DFT results

We ran DFT-PBE on SnGeBi4Te8 (space group C2/m, monoclinic) ((001) biaxial strain, ε = -2.25%) and found that its longest distance from Te to its first shell of neighbours is 3.389 Å.
We ran DFT-PBE on InSbTe3 (space group Immm, orthorhombic) (under 4 GPa) and found that its longest distance from Te to its first shell of neighbours is 3.227 Å and its change in volume is -7.414 %.
We ran DFT-PBE on TeMoO6 (space group Pmm2) (at 12 GPa) and found that its longest distance from Te to its first shell of neighbours is 1.895 Å and its change in volume is -6.525 %.
We ran PBE+D3(BJ) on BiSbGa2Te6 (space group Pm, monoclinic) (uniaxial [010] strain of -1.5%) and found that its longest distance from Te to its first shell of neighbours is 3.182 Å and its mean transverse strain is 0.492 %.